Computed values

SiFN(CH$_3$)$_2$* → SiN(CH$_3$)$_2$* + F* step on ZrSi$_2$(021) with Si termination and axes c < a < b; rev-vdW-DF2 (remark: not checked against measurements); reaction energy (each species adsorbed separately): -0.33 eV
hydroxylated rutile SnO2(110), with 4.7 terminal OH and 4.7 bridging OH per nm², ordered monolayer of the aminosilane C10H17NSi (O-H* + R-SiMe2(NMe2) → O-SiMe2R* + HNMe2, R = phenyl), coverage 3.11 molecules nm⁻², 2 per surface cell; BEEF-vdW on rev-vdW-DF2 geometries (remark: not checked against measurements; sensitive to the slab's thickness); reaction energy per molecule (from the uncoated surface and the gas, negative if favourable): -0.05 eV
zinc-blende InP (space group F-43m), O on P's site next to interstitial H, charge +1, spin 1/2, about C3v symmetry, nucleus: In with 1 H at 2.42 Å and 3 P at 2.54 Å, 2.42 Å from the atom with the most spin; DFT-HSE06 (remark: this charge is never the stable one; the isotropic part lacks core polarization); isotropic ¹¹⁵In hyperfine coupling a: 1215 MHz; axial ¹¹⁵In hyperfine coupling b (A∥ = a + 2b): 130 MHz
the gas-phase protolysis SiCl(CH3)(OH)2 + H2O → SiCl(OH)3 + CH4; ωB97X-D3(BJ); activation entropy at 298 K and 1 bar (from separated reactants, singlet path): -179.9 J/(mol K); zero-point contribution to the activation enthalpy (from separated reactants, singlet path): 4.8 kJ/mol
Ru(C2H5)Cp(CO)2_ads → Ru(C2H4)Cp(CO)2_ads + H_ads on Ru(10-15) precovered with 4.1 nm⁻² C$_2$H$_5$, A = 1.69 nm²; rev-vdW-DF2 (remark: this method missed its lab check on clean surfaces' barriers); activation barrier from the adsorbed reactant: 1.10 eV
rhombohedral BaTiO3 (space group R3m), Fe on Ti's site; r²SCAN with HSE06 band edges (remark: less sure for a partly filled d or f shell; the host's gap is unsure; this method missed its lab check); transition level above valence band (+1/-1): 1.37 eV; transition level below conduction band (+1/-1): 2.59 eV; transition level above valence band (-1/-2): 2.90 eV; transition level below conduction band (-1/-2): 1.06 eV
Ga-Zn-O in the amorphous phase (Ga:Zn at. ratio 1:1), Zn atom (bonded to 5 O at 2.00 to 2.13 Å), melt-quench model no. 5, without defects; DFT-r2SCAN (remark: such values missed their lab check; a learned potential made the glass); quadrupole coupling C_Q of ⁶⁷Zn: 24.9 MHz; field-gradient asymmetry η: 0.46
reaction Ir(Me-amd)(CO)2* → Ir(Me-amd)(CO)* + CO* on Ir(111) precovered with 7.4 O per nm², 1.61 nm² cell, Me-amd: N,N'-dimethylacetamidinate; harmonic transition-state theory on RPBE//rev-vdW-DF2 (remark: the barrier may be too high, as the path starts above the reactants' lowest state; may be too fast, as any rise to the separated fragments isn't counted); log10 of the reaction probability per collision from the gas (300 °C, if the layer doesn't block it): -22.0
Ga dangling bond with two Sb and one O back-bond near the Al$_2$O$_3$/Ga-terminated GaSb(001) interface, 0.2 Å into the GaSb from interface 1, the upper cation-terminated (001) face of GaSb against Al2O3, total charge 0, reaction: Ga• + H2O → Ga-OH + H; r²SCAN+rVV10 (remark: one path at one site in one model; the released atom ends up bonded, not free; the reactants have a lower arrangement; the products have a lower arrangement; not checked against measurements); reaction energy (final less initial state): -0.41 eV
In substituting for As near the interface between HfO$_2$ and In-terminated InAs(001), 1.1 Å into the InAs from interface 2, the lower cation-terminated (001) face of InAs against HfO2, at a site bonded to 4 In; DFT-HSE06 (remark: one site in one model; this method missed its lab check); isotropic In-115 hyperfine coupling of the atom with the most spin (charge state -1): -45.7 MHz
one Sb atom on free-standing monolayer 1H-MoTe2 with one Mo vacancy; RPBE on r²SCAN+rVV10 geometries (remark: not checked against measurements; leaving the opening costs more); barrier to pass through the sheet from its deepest site: 2.01 eV
hafnium silicate (space group I4$_1$/amd), migration of the manganese interstitial, path: the lowest for long-range travel along one line, charge +3; DFT-r2SCAN (remark: the supercell may bias an open shell's anisotropy; not checked against measurements); slope of the migration barrier with tensile biaxial strain in the (001) plane: -49 meV/%; slope of the migration barrier with tensile strain under uniaxial stress along [100]: -23 meV/%
substitutional C on the O site near the amorphous Al$_2$O$_3$/bixbyite In$_2$O$_3$(001) interface, depth into In$_2$O$_3$ (bixbyite) from interface 1: 6.2 Å; DFT-HSE06 (remark: one site in one model; a nearby site is lower; a lower state of another sort isn't counted; includes a wider rearrangement of the stack; an unsure charge correction; its depth differs with its charge; this method missed its lab check); transition level above valence band of bixbyite In2O3 (+6/+4): 2.45 eV
Rh(111) (clean surface), surface Rh atom (bonded to 9 Rh, and to N of the adsorbate; 0.1 Å above the adsorbate-free surface's top heavy atom) beside intact adsorbed HNEt2, adsorption density 1.01 nm⁻²; RPBE ΔSCF on r²SCAN+rVV10 geometries (remark: its lab check passed, but had no case like this); core-level Rh 3d5/2 binding energy (from the Fermi level, calibrated to one measured line): 307.11 eV; core-level Rh 3d5/2 binding-energy shift (relative to the substrate's own line): -0.11 eV
4H-silicon carbide, hydrogen interstitial next to the silicon vacancy (H$_\text{i}$–V$_\text{Si}$), at the h site of Si, total magnetic moment 2 μ_B for q = -1 and 1 μ_B for q = -2, metastable configuration for q = -2; DFT-HSE06 (remark: the spin is unsure; such values missed their lab check); emission width at 0 K (hole capture at charge -2): 0.37 eV
gas-phase dissociative electron attachment e⁻ + Al(OH)(Me-amd)2 → Al(Me-amd)2 + OH⁻, Me-amd: N,N'-dimethylacetamidinato; B2GP-PLYP-D3(BJ)//ωB97X-D3(BJ) (remark: not checked against measurements); thermochemical threshold energy at 0 K: 3.93 eV
*SiF₂I₂ → *SiFI₂ + *F on the Si/Ti-terminated Ti₅Si₃(0001) facet; harmonic transition-state theory on RPBE//rev-vdW-DF2 (remark: the program warned about an electronic state; the barrier may be too low, as DFT didn't follow the whole path; it probably has a faster way to split); log10 of the backward rate constant in s⁻¹ (300 °C, per site at unit coverages): -0.6; log10 of the reaction probability per collision from the gas (300 °C): 0.0
molybdenum mononitride (space group Pnma), indium diffusing by the vacancy mechanism, on the Mo site, paired with a V_Mo, axes b < c < a; optB86b-vdW on r²SCAN geometries (remark: not checked against measurements; the perfect host can distort, which makes this less sure; a structure wasn't relaxed in its final electronic state); solute-vacancy binding energy (positive if they attract): 0.86 eV
ZrSiO4 (space group I41/amd), Pb on Si's site, with the pure elements as reservoirs; rev-vdW-DF2 with HSE06 band edges (remark: not converged with the cell's size; not checked against measurements); formation energy with Fermi level in mid gap: 9.29 eV; most stable charge with Fermi level in mid gap: 0.00 e
disilicon dinitride oxide (space group Cmc2$_1$), cobalt-on-silicon substitution (Co$_\text{Si}$), N↑ − N↓ equivalent to 5 μB at q = 0 and 4 μB at q = -1; DFT-r2SCAN (remark: such values missed their lab check); emission width at 0 K (electron capture at charge 0): 0.53 eV
tantalum nitride (space group P-62m), Be dissolved, chemical-potential range limited by precipitation of the pure elements or by vacancies forming spontaneously, without other compounds as competing phases; PBEsol on r²SCAN geometries (remark: the same calculation in r2SCAN missed its lab check; may not be converged with the cell's size; this route is in doubt); equilibrium activation energy of diffusion by Ta vacancies, from its most stable site (Ta-rich): 6.99 eV; equilibrium activation energy of diffusion by Ta vacancies, from its most stable site (N-rich): 4.30 eV
tetragonal ZrO$_2$ in P42/nmc with La at 6.25% and Sc at 6.25% of the cation sites and O vacancies at 3.12% of the O sites for charge neutrality, σ = 0, single SQS configuration, Zr$_{28}$La$_2$Sc$_2$O$_{62}$; DFT-r2SCAN (remark: not checked against measurements; the tetragonal cell is distorted, and is tetragonal only on average; the cell is held, and may deform if free); mean optical permittivity: 4.99
α-cristobalite SiO$_2$(101) surface with 4.9 single silanol groups/nm², reaction O-InMe2* + glycol → O-InMe(OCH2CH2OH)* + CH4 (co-reactant's ligand exchange; following O-H* + InMe3 → O-InMe2* + CH4; the grafted In is bonded to one O and one OH of the surface), simulation cell of area 1.63 nm²; transition-state theory on rev-vdW-DF2//r²SCAN+rVV10 (remark: r2SCAN+rVV10 missed its lab check on barriers); log10 of the rate constant of crossing the barrier in s⁻¹ (from the adsorbed state, 100 °C): -2.0; log10 of the rate constant of crossing the barrier in s⁻¹ (from the adsorbed state, 200 °C): 1.0; log10 of the rate constant of crossing the barrier in s⁻¹ (from the adsorbed state, 300 °C): 2.9; log10 of the rate constant of crossing the barrier in s⁻¹ (from the adsorbed state, 400 °C): 4.3
threefold-coordinated Si atom (O_3≡Si•) near the interface of SiO$_2$ on polar 4H-SiC faces, 4.6 Å into the amorphous SiO2 from interface 1, the Si face, (0001), of 4H-SiC against SiO2, total charge 0, reaction: Si-H + H2S → Si-SH + H2; RPBE (remark: one path at one site in one model; an end point may not be fully relaxed; the path dips below its end; the products have a lower arrangement; not checked against measurements); energy of the final state relative to the neutral passivated site alone and H2S in the gas: 0.78 eV